[HSE06 on r2SCAN+rVV10 geometries] antipolar orthorhombic (Pbca) Hf0.5Zr0.5O2 with Ge on 18.8% of the cation sites, stress-free, one quasi-random Hf13Zr13Ge6O64 cell (remark: not checked against measurements; the polar phase is strongly distorted): highest occupied energy level vs. that of the polar Pca2_1 polymorph, aligned on the anions = 0.26 eV, conduction band minimum relative to that of the polar Pca21 phase (aligned at the anions) = -0.14 eV
[ωB97M-V//r2SCAN+rVV10] methyl-functionalized amorphous SiO2 (model of SiOCH) with 2.8 Si-CH3/nm² and 1.4 OH/nm², reaction O-H* + Ru(chd)(CO)3 → O-Ru(CO)3(chd·H)* (Ru(chd)(CO)3 = tricarbonyl(1,3-cyclohexadiene)ruthenium) at a full inhibitor layer of (dimethylamino)trimethylsilane (bound by SiMe3(NMe2) + H* → SiC3H9* + C2H7N; 0.7 per nm²), 1.45 nm² supercell (remark: not checked against measurements; from a constrained structure, not a true saddle; one patch of a glass that a learned potential made; the slab may have a lower form): transition-state energy referenced to the reactants at infinite separation = 3.39 eV, barrier height measured from the adsorbed state = 4.09 eV, ΔE‡ shift of the TS level by the inhibitor (inhibited − uninhibited, best site on each) = 2.83 eV
[r2SCAN + SOC] ZrRuP in Pnma, r2SCAN structure, axes b < a < c: ballistic-limit conductance per cross-sectional area, current crossing the (001) plane = 0.453 ×10¹⁵ S/m², ballistic-limit conductance per cross-sectional area, current crossing the (100) plane = 0.383 ×10¹⁵ S/m², ballistic-limit conductance per cross-sectional area, current crossing the (010) plane = 0.426 ×10¹⁵ S/m², ballistic-limit conductance per cross-sectional area, current crossing the (110) plane = 0.390 ×10¹⁵ S/m², ballistic-limit conductance per cross-sectional area, current crossing the (101) plane = 0.438 ×10¹⁵ S/m², ballistic-limit conductance per cross-sectional area, current crossing the (011) plane = 0.446 ×10¹⁵ S/m²
[PBEsol + SOC + Landauer transport] F at the Σ5 (310)[001] symmetric tilt grain boundary in bcc W, interstitial segregant, 3.15 atoms/nm² of boundary (remark: the same calculation in r2SCAN missed its lab check on pure metals' clean boundaries; may not be converged): ΔγGB (specific resistance change from the clean GB) = 0.28 fΩ m², Sharvin-corrected specific resistance = 1.52 fΩ m², average electron reflection coefficient = 55.0 %, Landauer–Büttiker conductance per unit area = 0.3627 ×10¹⁵ S/m²
[transition-state theory on CCSD(T)//PBE0-D3(BJ)] the gas-phase reaction Zr(OEt)4 + H2S → Zr(OEt)3(SH) + EtOH (remark: not checked against measurements; the saddle lies below the separated products; the barrier from the reactants' complex may be much higher): log10 of the effective first-order rate constant in s⁻¹ for 100 Pa of coreactant at 200 °C = 0.5, log10 of the effective first-order rate constant in s⁻¹ for 100 Pa of coreactant at 300 °C = 0.8, log10 of the effective first-order rate constant in s⁻¹ for 100 Pa of coreactant at 400 °C = 1.0
[r2SCAN+rVV10] a-ZrO2, reaction Zr-O + HCl → Zr-Cl + H-O of one molecule with one Zr-O bond, at one 1.94 Å bond picked for a low transition state and for a low product, with the attacked Zr bonded to 6 O, and the leaving O to 2 Zr at an angle of 150° to the bond, in the product (remark: a learned potential made the glass; other bonds change too; the molecule falls apart with no barrier): Bader effective charge of the Zr being attacked = 2.64 e, QTAIM charge of the leaving O atom = -1.34 e, Bader charge on the Cl atom of the molecule = -0.69 e, Bader charge q(H) of the transferred atom = 0.62 e
[r2SCAN+rVV10] RhAl(001)/PbTiO3(001)/RhAl(001) capacitor (P4mm film, Rh-terminated electrodes) under short-circuit boundary conditions, tFE = 17 cation layers, TiO2-terminated, RhAl (CsCl type) strained to the FE lattice, sharp interfaces, single domain, layer index starting at the interface at the tail of P (remark: not checked against measurements; the electrode is strained by up to 7.8%): polar cation–anion offset (out of plane, cation plane no. 1) = 0.27 Å, polar cation–anion offset (out of plane, cation plane no. 2) = 0.32 Å, polar cation–anion offset (out of plane, cation plane no. 3) = 0.28 Å, polar cation–anion offset (out of plane, cation plane no. 4) = 0.35 Å, polar cation–anion offset (out of plane, cation plane no. 5) = 0.27 Å, polar cation–anion offset (out of plane, cation plane no. 6) = 0.35 Å
[ωB97M-V/SMD//B3LYP-D4 with no outer waters] aqueous conversion of [Hf(C2H5NO2)(OH)2(H2O)3]²⁺ (distorted pentagonal bipyramidal, singlet, ligand bound by 2 carboxyl O, protonated at amine N) to [Hf(C2H5NO2)(OH)2(H2O)5]²⁺ (dodecahedral, singlet, ligand bound by 1 carboxyl O, protonated at amine N), balanced by liquid water; ligand, in any protonation state: glycinate (remark: not checked against measurements): ΔG⦵ at 25 °C = 25.9 kJ mol⁻¹